An O atom (neighbours In at 2.05 Å (which has 5 O), Zn at 2.09 Å (5 O), In at 2.11 Å (5 O), In at 2.45 Å (6 O)) in amorphous InGaZnO4 (cooled at 270 K/ps) (defect-free, quenched sample 6) was studied in LAK ΔSCF on r2SCAN geometries (remark: not checked against measurements; a learned potential made the glass), where its ΔBE(O 1s) relative to the O mean in the defect-free film equals -0.48 eV.